DFT results

## ThFe4Al8 (I4/mmm)
r2SCAN results
N(E_F): 0.49 per eV per atom

## scheelite-type NH4ReO4
r²SCAN + SOC results
spin-splitting energy ΔE (VB): 0.00 meV
k-linear spin-splitting coefficient of the valence band: 0.00 eV Å
spin splitting of the conduction band: 0.00 meV
coefficient α of the linear-in-k spin splitting in the conduction band: 0.00 eV Å

## LiAl(PO4)(OH) (P-1)
r2SCAN results
average Li Bader charge: 0.91 e
average Al Bader charge: 2.62 e
average H Bader charge: 0.61 e
average P Bader charge: 3.90 e
average O Bader charge: -1.61 e

## tetragonal Na2RaU2O7 (No. 139)
r²SCAN+U results
absolute local spin moment on U including SOC: 0.81 μB

## orthorhombic CaBi2O(PO4)2 (No. 62)
r2SCAN results
DOS effective mass m_d* of the conduction band: 3.2 m_e
CB effective density of states at 300 K: 1.4e+20 cm^-3
energy separation between the two lowest conduction bands: 0.00 eV
hole mass: 3.0 m_e
hole density-of-states effective mass: 4.8 m_e
VB effective density of states at 300 K: 2.6e+20 cm^-3

## rhombohedral Sc3In3UTe8 (No. 166)
r²SCAN+rVV10 results
ρλ product along the least favorable axis: 124 ×10⁻¹⁶ Ω m²
transport spin polarisation: 6 %

## NaCaFeF6 (P321)
r²SCAN+U results
μ_0M: 0.47 T

## rhombohedral SrCu4P2 (No. 166)
r2SCAN results
ε′(633 nm): 9.1
Im(ε) at 633 nm: 16

## triclinic C18H28CoN14O2S2 (No. 2)
r²SCAN+rVV10 results
average Co Bader charge: 1.40 e
average C Bader charge: 0.61 e
average O Bader charge: -1.23 e
average N Bader charge: -1.04 e
average H Bader charge: 0.16 e
average S Bader charge: 0.13 e

## trigonal CsNaRuF6 (No. 149)
r2SCAN results
formation energy from the elements: -2.54 eV atom⁻¹

## SrInPaO5 (C2/c)
r2SCAN results
DOS effective mass m_d* of the conduction band: 0.66 m_e
CB effective density of states at 300 K: 1.4e+19 cm^-3
energy separation between the two lowest conduction bands: 0.32 eV
hole mass: 1.5 m_e
hole density-of-states effective mass: 2.2 m_e
VB effective density of states at 300 K: 8.4e+19 cm^-3

## tetragonal Ta5Mo4Ni (No. 123)
r2SCAN results
number of electrons in occupied 5d states per Ta atom: 3.9
DOS-weighted average of E − E_F over occupied Ta 5d states: -2.30 eV
number of electrons in occupied 4d states per Mo atom: 5.3
DOS-weighted average of E − E_F over occupied Mo 4d states: -2.11 eV
number of electrons in occupied 3d states per Ni atom: 8.7
DOS-weighted average of E − E_F over occupied Ni 3d states: -2.59 eV

## monoclinic Y(SeO3)F (No. 11)
r²SCAN shifted to the HSE06 gap results
long-wavelength refractive index: 1.69
high-frequency relative permittivity: 2.87
refractive index at 589 nm: 1.72
static electronic birefringence: 0.182
Δn(589 nm): 0.196
Abbe number (ν_d): 44

## tetragonal Ta2NbRu (No. 123)
r2SCAN results
5d-projected local density of states at the Fermi level per eV per tantalum atom: 0.30
4d-projected local density of states at the Fermi level per eV per niobium atom: 0.57
4d-projected local density of states at the Fermi level per eV per ruthenium atom: 0.30

## CaFeAl3 (Pm-3m)
r2SCAN results
unscreened intraband plasma energy: 2.02 eV
lowest plasmon excitation energy: 13.88 eV
solar absorptance of an opaque sample: 58 %
luminous transmittance of a 10 nm thick film: 24 %
average interband ε₂ between 800 and 2500 nm: 7.3

## monoclinic LaAu3Zn9 (No. 12)
r2SCAN results
average La Bader charge: 1.48 e
average Au Bader charge: -0.89 e
average Zn Bader charge: 0.13 e

## orthorhombic ScZr2 (No. 63)
r2SCAN results
bulk modulus: 82 GPa

## tetragonal LaPd6Al (No. 123)
r2SCAN results
remark: metallic, and in good metals electrons carry most of the heat
B/G: 3.49
P-wave velocity V_P: 4.36 km s⁻¹
transverse sound velocity: 1.98 km s⁻¹
average sound velocity: 2.24 km s⁻¹
Debye characteristic temperature: 261 K
theoretical minimum κ_L: 0.71 W/mK

## monoclinic C13H15Cl4NO4 (No. 4)
r²SCAN+rVV10 results
number of electrons in occupied 2p states per C atom: 2.6
barycentre of the filled part of the C 2p band referenced to the valence band edge E_v: -4.80 eV
number of electrons in occupied 1s states per H atom: 0.7
barycentre of the filled part of the H 1s band referenced to the valence band edge E_v: -5.23 eV
number of electrons in occupied 2p states per O atom: 4.5
barycentre of the filled part of the O 2p band referenced to the valence band edge E_v: -3.14 eV

## triclinic Li2InVF6 (No. 1)
r²SCAN+U results
average Li Bader charge: 0.92 e
average In Bader charge: 0.94 e
average V Bader charge: 2.11 e
average F Bader charge: -0.82 e

## tetragonal Na5ErMo4O16 (No. 88)
r2SCAN results
m_n* parallel to the (001) plane: 3.6 m_e
electron m* (∥ c): 7.1 m_e

## rhombohedral Ca3PdAu8 (No. 160)
r2SCAN results
ε_2^inter(3 eV): 6.7
ε_2^inter(5 eV): 4.7

## Sc6CuGa5 (Cmmm)
r2SCAN results
bulk modulus: 86 GPa

## orthorhombic Sc5HfIr6 (No. 71)
r2SCAN results
reflectivity at 450 nm: 32 %
reflectivity at 550 nm: 47 %
reflectivity at 633 nm: 58 %
reflectivity at 650 nm: 60 %